First-principles data

At the LC-ωPBE-D3(BJ)/SMD//B3LYP-D4 level, the aqueous cleavage of the Si-O bond of Si(OH)3-OCH3 (a cluster model of deposited SiO2) by water (neat H₂O, 3 added explicit H₂O, associative route other than the lowest-lying one located) (remark: this method missed its lab check) shows a largest free energy barrier at 25 °C measured from the reactants or any preceding minimum of 90.1 kJ/mol. According to ωB97M-V//ωB97X-D3(BJ), the gas-phase dissociation SnMe2(OMe)⁻ → SnMe(OMe) + CH3⁻ (remark: not checked against measurements) has a ΔE of dissociation at 0 K of 3.14 eV. According to CCSD(T)//PBE0-D3(BJ), the gas-phase reaction SnCl(NH2)3 → Sn(NH2)3 + Cl has a BDE_298 of 379.3 kJ/mol. At the ωB97M-V//ωB97X-D3(BJ) level, the gas-phase dissociation Ge(iPr)Cl3 → GeCl3 + iPr (remark: not checked against measurements) shows a BDE at 0 K of 3.14 eV. According to r2SCAN, the H-vacancy pair (H$_{i}$–v$_{Si}$) in 4H-silicon carbide (space group P6$_{3}$mc, No. 186) (4H polytype, charge -3, Cs symmetry, local vibrational mode: the highest of 3 found about its light atoms, mainly a stretch of C-H) (remark: further local modes may be missing) has a Δω$_{harm}$ (H→D at the defect) of -781.5 1/cm, a ratio of harmonic wavenumbers before and after replacing the H atom in the defect with deuterium of 1.363 and a harmonic wavenumber shift on replacing ¹²C with ¹³C at a neighboring site 1.10 Å from the defect H atom of -8.2 1/cm. At the transition-state theory on optB88-vdW//r2SCAN+rVV10 level, bis(ethylcyclopentadienyl)ruthenium adsorbed on a full inhibitor layer of butylphosphonic acid (bound by BuPO3H2 + OH* → PC4H10O3* + H2O; 3.4 per nm²) on amorphous TiO$_{2}$ with 4.1×10¹⁴ OH/cm² (10 Pa gas pressure, 1.46 nm² cell) (remark: not checked against measurements; one patch of a glass that a learned potential made; with estimated vibrations) shows a log10(equilibrium coverage) of the molecularly adsorbed species at 250 °C, as a fraction of sites and with reactions neglected of -3.8. According to r2SCAN, the N-Ba pair (N$_{O}$–Ba$_{Hf}$) in monoclinic hafnia (space group P2$_{1}$/c, No. 14) (charge +2, at a 3-fold site of O, C1 symmetry, local vibrational mode: the highest of 2, mainly a stretch of O-N) (remark: its lab check passed, but had no case like this) has a harmonic wavenumber shift Δν for ¹⁵N-for-¹⁴N substitution at the defect's nitrogen atom of -22.8 1/cm and a Δω$_{harm}$ (¹⁶O → ¹⁸O at an O site 1.34 Å from the defect N) of -18.2 1/cm. According to harmonic transition-state theory on r2SCAN+rVV10//rev-vdW-DF2, the elementary step SiBr$_{2}$Cl$_{2}$* + * → SiBr$_{2}$Cl* + Cl* on NbSi$_{2}$(10$\bar{1}$2) with Si termination (remark: the same calculation in rev-vdW-DF2 missed its lab check on barriers; a lower path, on which other bonds change too, may exist) has a log10 of the forward rate constant in s⁻¹ at 200 °C of 7.6, a log10 of the forward rate constant in s⁻¹ at 300 °C of 8.5, a log10 of the forward rate constant in s⁻¹ at 400 °C of 9.1, a log10(k$_{rev}$/s⁻¹) at 300 °C, per site at unit coverages of -2.8 and a reactive sticking coefficient at 300 °C (log10) of -4.7.